Simulation summary

| compound | symmetry | case | method | calculated minimum direct band gap [eV] |
|---|---|---|---|---|
| Mg4Zn4S7Se | P3m1 | +3% biaxial strain in the (10-10) plane | DD-RSH-CAM | 3.340 |
| orthorhombic AlInSe3 | Cmc2_1 | (010)-plane biaxial strain: +3%, cell clamped out of plane | r2SCAN+rVV10 | 1.461 |
| rhombohedral Ni2Ca5Sr3S12 | R32 | (11-20)-plane biaxial strain: -2.4%, cell clamped out of plane | hybrid DFT (HSE06) | 0.954 |
| MgHgZn3S5 | Imm2 | on the lattice of MgHgZn3Se5 | rSCAN | 1.331 |
| Ga3AlBP5 | R3m | - | BEEF-vdW | 0.739 |
| orthorhombic AlCsTe2 | Immm | - | hybrid DFT (HSE06) | 2.911 |
| trigonal HgMgSeTe | P3m1 | - | hybrid DFT (HSE06) | 0.302 |
| TiMnO4 | P21/c | +2% biaxial strain in the (001) plane | DFT (r2SCAN) | 0.994 |